DFT results

Crystal	Space group	Case	Method	V/N [Å3/atom]
SnCoMn2	F-43m, #216	pressure: 20 GPa	DFT-LDA	12